Calculated properties

With mBEEF, we obtain for Ca<sub>2</sub>SnSiO<sub>6</sub> [C2/m] (remark: doubtful: it includes the strain energy of another functional's geometry) an enthalpy of mixing ΔH<sub>mix</sub> from the Cmcm end members CaSnO<sub>3</sub> and CaSiO<sub>3</sub> of 46.91 meV per atom.